First-principles data

formula	symmetry	system	functional	WF [eV]
Rb₂AgNiF₆ (110) surface	Fm3̄m, No. 225	8.9 Å film	DFT-PBEsol	5.50